Computed values

According to r²SCAN, the marcasite-type ruthenium diphosphide(001) surface (#58) has a surface energy of 1.84 J/m². According to r²SCAN, monoclinic TlAlSiO4 (#14) has a density of 5.10 g/cm³, an energy above competing phases of -36 meV/atom and a cohesive energy of 5.80 eV/atom. At the r²SCAN+U level, monoclinic Ca2CrMoO6 (#12) shows a density of 4.74 g/cm³ and an energy above competing phases of 20 meV/atom. At the r²SCAN level, Pb2Ir2O7 (Fd-3m) shows a formation energy of -1.10 eV per atom. According to r²SCAN, orthorhombic Co5Ga3 (#65) has a volume of 11.6 Å³ per atom. According to r²SCAN, L21 Co2FeSn has an energy of the cheapest swap of two unlike atoms of 0.90 eV. According to PBEsol against the same mixture relaxed again, Y4Ge3 (I-43d) (compare: mixture) has an energy in PBEsol above the mixture of its competing phases of -10 meV per atom. According to r²SCAN, orthorhombic FeCo5Ga6 (#71) has a volume of 11.8 Å³ per atom. At the r²SCAN level, hexagonal Ba8Zn7Tc(CO3)8F16 (#174) shows a volume of 12.7 Å³ per atom. According to r²SCAN+rVV10, the orthorhombic Sc2ZrN(103) surface (#71) has a work function of 3.18 eV. At the r²SCAN level, the Heusler ScNi2In(331) surface (non-spin-polarized) shows a work function of 3.70 eV. At the HSE level, orthorhombic MgAl2SiN4 (#31) shows a formation energy of -1.38 eV per atom.